SnCGeSi₅ [Pmm2, no. 25] was studied in mBEEF, where its DOS near EF (about ±0.4 eV) equals 0.069 states/eV per atom. Within MS2, Zn₄OTe₂S [P4̄2m, no. 111] is found to have a DOS near EF (about ±0.4 eV) of 0.134 states/eV per atom. Within DFT-HSE06, SnGe [P6̄m2, no. 187] is found to have a DOS near EF (about ±0.4 eV) of 0.029 states/eV per atom. Within DFT-r2SCAN, ScGe [P21/m] is found to have a DOS near EF (about ±0.4 eV) of 0.473 states/eV per atom and a highest Γ-point phonon frequency of the simulation cell of 267.6 cm-1. Within DFT-PBEsol, Hf3ZrPd6Ag2 [I4mm] is found to have a DOS near EF (about ±0.4 eV) of 0.428 states/eV per atom, a highest Γ-point phonon frequency of the simulation cell of 197.1 cm-1 and a ΔH_mix relative to Hf₂Pd₃Ag (P4mm) and Zr₂Pd₃Ag (P4mm) of -0.542 meV per atom. SnAs4Se7 [P-3m1] (on the lattice of SnSb4Se7) was studied in rVV10, where its DOS near EF (about ±0.4 eV) equals 0.313 states/eV per atom. Within rVV10, 1T-niobium disulphide is found to have a DOS near EF (about ±0.4 eV) of 0.554 states/eV per atom. VWTaO₆ [P4₂nm, no. 102] was studied in DFT-PBEsol (remark: not the ground state), where its DOS near EF (about ±0.4 eV) equals 0.393 states/eV per atom, its electron spin polarization in an energy window around EF equals 12.90 % and its highest spin moment of any atom equals 0.853 Bohr magnetons. Within N12, MgRuAl [Pmmm, no. 47] is found to have a DOS near EF (about ±0.4 eV) of 0.513 states/eV per atom, an electron spin polarization in an energy window around EF of -2.35 % and a highest spin moment of any atom of 0.135 Bohr magnetons. CaAg₂ [C2/m, no. 12] was studied in DFT-HSE06, where its DOS near EF (about ±0.4 eV) equals 0.339 states/eV per atom. Within HSEsol, TaSiTe [P4/nmm, no. 129] is found to have a DOS near EF (about ±0.4 eV) of 0.354 states/eV per atom. Mg₄SrEr [I4̄m2, no. 119] was studied in r2SCAN+SOC, where its DOS near EF (about ±0.4 eV) equals 1.251 states/eV per atom, its highest spin moment of any atom equals 2.573 Bohr magnetons and its max. abs. orbital moment on a single atom equals 1.113 Bohr magnetons.